{"compound": "CuAu-ordered Al₀.₅In₀.₅As", "space_group": "P4̄m2, No. 115", "system": "substitutional Si impurity at the As site, 25% Si", "method": "DFT-PBE", "cell length c [Å]": 6.166, "mean dopant–neighbour distance over the 4 closest atoms [Å]": 2.557, "relative change in mean atomic volume [%]": -0.437}
{"compound": "Ge₇C", "space_group": "P3̄m1, No. 164", "system": "substitutional B impurity at the C site, 25% B", "method": "optB86b-vdW", "density of states N(E) averaged over approximately EF ± 0.4 eV [states/eV per atom]": 0.154}
{"compound": "NbTiO4", "space_group": "P4/mmm", "method": "WC", "maximum local spin moment [μ_B]": 0.426}
{"compound": "lautite (CuAsS)", "system": "(001) facet, 8.0 Å film", "method": "DFT-PBEsol", "workfunction [eV]": 4.91}
{"compound": "zinc-blende CdSe", "space_group": "F-43m", "system": "(110) surface, 4.4 Å film", "lab value": "bulk CdSe (zincblende, F-43m): band gap 1.7 eV (300 K)", "method": "HSE06@PBE", "calculated Eg (direct) [eV]": 2.676}
{"compound": "TaNbN", "space_group": "P3m1", "system": "(11-20) surface, 4.6 Å film", "method": "SevenNet-0 (machine-learned potential)", "E_surf [J m-2]": 2.02}
{"compound": "ordered ZnSe₀.₄Te₀.₆", "space_group": "R3m, No. 160", "method": "PET-MAD-S 1.6 (machine-learned potential)", "remark": "without LO-TO splitting", "highest phonon wavenumber at q = 0 (without LO–TO splitting) [cm^-1]": 226}
{"compound": "ordered Sc₀.₅Al₀.₅N", "space_group": "P3̄m1, No. 164", "system": "substitutional Ga impurity at the Al site (site 1 of 2), 1 in 12", "method": "PBE0", "calculated widest gap in the density of states around EF [eV]": 2.065, "calculated ε(lowest unoccupied) − ε(highest occupied) [eV]": 2.065}